| crystal | symmetry | functional | avg. NN distance at the Br site (12 neighbors) [Å] |
|---|---|---|---|
| Ta2Br | C2/m | DFT-r2SCAN | 3.074 |